First-principles data

Formula, System, Method, Work function [eV]
intermetallic TaAl6, "(101)-oriented film, about 8 Å thick ({771} on the underlying cubic axes), with Cu for the outermost Al", hybrid DFT (HSE06), 4.18